{"formula": "K3ZnH5", "sg": "I4/mcm", "xc": "DFT-r2SCAN", "ΔH_f [eV atom⁻¹]": -0.32}
{"formula": "C18H10N2S2", "sg": "Pmn21, no. 31", "xc": "r2SCAN+rVV10", "ΔH_f [eV atom⁻¹]": 0.08}
{"formula": "HfTa2Pd9", "sg": "I4/mmm, no. 139", "xc": "DFT-r2SCAN", "ΔH_f [eV atom⁻¹]": -0.60}
{"formula": "Y8ZnP3Te4", "sg": "R-3m", "xc": "r2SCAN+rVV10", "ΔH_f [eV atom⁻¹]": -1.59}
{"formula": "Na3LiNiTeO6", "sg": "C2, no. 5", "xc": "r2SCAN+U", "ΔH_f [eV atom⁻¹]": -1.73}
{"formula": "ZrNi4Pt", "sg": "F-43m, no. 216", "xc": "DFT-r2SCAN", "ΔH_f [eV atom⁻¹]": -0.51}
{"formula": "YAgS2", "sg": "I41md, no. 109", "xc": "DFT-r2SCAN", "ΔH_f [eV atom⁻¹]": -1.54}
{"formula": "AgTeF6", "sg": "P-31c", "xc": "DFT-r2SCAN", "ΔH_f [eV atom⁻¹]": -1.86}
{"formula": "Sr3Fe2MoO9", "sg": "C2/m", "xc": "r2SCAN+U", "ΔH_f [eV atom⁻¹]": -2.52}
{"formula": "Bi2CuIrO8", "sg": "Cmmm, no. 65", "xc": "r2SCAN+U", "ΔH_f [eV atom⁻¹]": -0.94}
{"formula": "Mg4Pd5Au", "sg": "P4/mmm", "xc": "DFT-r2SCAN", "ΔH_f [eV atom⁻¹]": -0.62}
{"formula": "Tl2CeU2S6", "sg": "C2/m, no. 12", "xc": "r2SCAN+rVV10", "ΔH_f [eV atom⁻¹]": -1.55}
{"formula": "BaPt3In2", "sg": "P6/mmm", "xc": "DFT-r2SCAN", "ΔH_f [eV atom⁻¹]": -0.75}
{"formula": "PtSiBi", "sg": "C2/m", "xc": "DFT-r2SCAN", "ΔH_f [eV atom⁻¹]": -0.36}
{"formula": "KCdICl2", "sg": "Cmcm", "xc": "r2SCAN+rVV10", "ΔH_f [eV atom⁻¹]": -1.53}
{"formula": "Ba4AgF10", "sg": "R-3m, no. 166", "xc": "DFT-r2SCAN", "ΔH_f [eV atom⁻¹]": -3.56}
{"formula": "Li2UNpN4", "sg": "I-4m2, no. 119", "xc": "DFT-r2SCAN", "ΔH_f [eV atom⁻¹]": -1.34}
{"formula": "B2 MnNi", "xc": "DFT-r2SCAN", "ΔH_f [eV atom⁻¹]": -0.29}
{"formula": "AgGa6Sn", "sg": "P-1", "xc": "DFT-r2SCAN", "ΔH_f [eV atom⁻¹]": 0.13}
{"formula": "TiNbMnFe", "sg": "F-43m", "xc": "DFT-r2SCAN", "ΔH_f [eV atom⁻¹]": -0.08}
{"formula": "Sr3Rh2PaO9", "sg": "C2/m, no. 12", "xc": "DFT-r2SCAN", "ΔH_f [eV atom⁻¹]": -2.51}
{"formula": "Sr2AgIn", "sg": "P21/m, no. 11", "xc": "DFT-r2SCAN", "ΔH_f [eV atom⁻¹]": -0.38}
{"formula": "Nd4Re2O11", "sg": "P42/n, no. 86", "xc": "DFT-r2SCAN", "ΔH_f [eV atom⁻¹]": -2.96}
{"formula": "HgTlAt", "sg": "P4/nmm, no. 129", "xc": "r2SCAN+rVV10", "ΔH_f [eV atom⁻¹]": -0.36}
{"formula": "Rh2Al8Si", "sg": "C2/m", "xc": "DFT-r2SCAN", "ΔH_f [eV atom⁻¹]": -0.44}
{"formula": "Li3In(BO3)2", "sg": "P21/c, no. 14", "xc": "DFT-r2SCAN", "ΔH_f [eV atom⁻¹]": -2.37}
{"formula": "Ni3O2(BO3)", "sg": "Pbam, no. 55", "xc": "r2SCAN+U", "ΔH_f [eV atom⁻¹]": -1.61}
{"formula": "MnCu6Zn", "sg": "C2/m, no. 12", "xc": "DFT-r2SCAN", "ΔH_f [eV atom⁻¹]": -0.05}
{"formula": "Ti3MoIr2", "sg": "Cmmm", "xc": "DFT-r2SCAN", "ΔH_f [eV atom⁻¹]": -0.81}
{"formula": "PdAu14Sn", "sg": "Amm2, no. 38", "xc": "DFT-r2SCAN", "ΔH_f [eV atom⁻¹]": -0.04}
{"formula": "Y2IrCu", "sg": "P4/mmm", "xc": "DFT-r2SCAN", "ΔH_f [eV atom⁻¹]": -0.58}
{"formula": "Ca3PtP2", "sg": "Pnma", "xc": "DFT-r2SCAN", "ΔH_f [eV atom⁻¹]": -1.23}